Simulation summary

cubic perovskite BaMoO3 was studied in r²SCAN, where its largest atomic moment equals 0.82 μB, its magnetisation equals 0.00 T, its size of the spin polarisation at Fermi level equals 0.00 % and its lead of parallel spins over the best other order equals -112 meV per magnetic atom. Within r2SCAN+U, CuVO(SeO3)2 (P2_1/c, #14) is found to have a largest atomic moment of 0.72 μB, a magnetisation of 0.00 T and a lead of parallel spins over the best other order of -9 meV per magnetic atom. LiMnTiO4 (C2/c, #15) was studied in r2SCAN+U, where its largest atomic moment equals 3.30 μB, its magnetisation equals 0.00 T and its lead of parallel spins over the best other order equals -16 meV per magnetic atom. BaSr3Mn4O12 (P-6m2, #187) was studied in r2SCAN+U, where its largest atomic moment equals 2.54 μB, its magnetisation equals 0.00 T and its lead of parallel spins over the best other order equals -67 meV per magnetic atom. LiNpRh2 (Fm-3m, #225) was studied in r²SCAN, where its largest atomic moment equals 3.26 μB, its magnetisation equals 0.64 T, its size of the spin polarisation at Fermi level equals 59 % and its lead of parallel spins over the best other order equals 59 meV per magnetic atom. Within r²SCAN, Re7Ni9 (I4/mmm, #139) (remark: the magnetic order is undecided) is found to have a largest atomic moment of 0.29 μB, a magnetisation of 0.15 T, a size of the spin polarisation at Fermi level of 4 % and a lead of parallel spins over the best other order of 2 meV per magnetic atom. Fe4Ni5 (I4/mmm) was studied in r²SCAN, where its largest atomic moment equals 3.04 μB, its magnetisation equals 1.80 T, its size of the spin polarisation at Fermi level equals 69 % and its lead of parallel spins over the best other order equals 73 meV per magnetic atom. Gd6NiTe2 (P-62m, #189) was studied in r²SCAN, where its largest atomic moment equals 7.46 μB, its magnetisation equals 2.24 T, its size of the spin polarisation at Fermi level equals 10 % and its lead of parallel spins over the best other order equals 31 meV per magnetic atom.